formula; system; functional; remark; log10 of the desorption rate constant in s⁻¹ (200 °C); log10 of the desorption rate constant in s⁻¹ (300 °C); log10 of the desorption rate constant in s⁻¹ (400 °C)
AlF2I(ads) on Ni2Al3(10-11) with Al termination; -; detailed balance with unit sticking on optB88-vdW//rev-vdW-DF2; the same calculation in rev-vdW-DF2 missed its lab check on binding energies; -11.9; -6.9; -3.4
Al(CH3)3 on Al/Cu-terminated θ-CuAl2(101); -; detailed balance with unit sticking on rev-vdW-DF2; "this method missed its lab check on binding energies; some starts fell apart, so it may be short-lived"; 8.7; 10.1; 11.1
cyclo[CH(CH3)CH2CH2CH2CH2] adsorbed on Al-terminated D023-ZrAl3(110); -; detailed balance with unit sticking on rev-vdW-DF2; this method missed its lab check on binding energies; 11.3; 12.0; 12.5
cyclo[C(CH2)CHCHCHCH] surface species on rhodium (100); -; detailed balance with unit sticking on RPBE//rev-vdW-DF2; the same calculation in rev-vdW-DF2 missed its lab check on binding energies; -6.1; -1.8; 1.1
HMe-amd adsorbed on Al-terminated NiAl(100); HMe-amd: N,N'-dimethylacetamidine; detailed balance with unit sticking on rev-vdW-DF2; this method missed its lab check on binding energies; -13.1; -7.3; -3.3
AlH2Cp adsorbed on Al/Cu-terminated η2-CuAl(001) (axes b < c < a); -; detailed balance with unit sticking on optB88-vdW//rev-vdW-DF2; the same calculation in rev-vdW-DF2 missed its lab check on binding energies; -4.9; -1.0; 1.7
CH2CHCHCO on Al/Ru-terminated RuAl(110); -; detailed balance with unit sticking on optB88-vdW//rev-vdW-DF2; the same calculation in rev-vdW-DF2 missed its lab check on binding energies; -8.5; -3.6; -0.2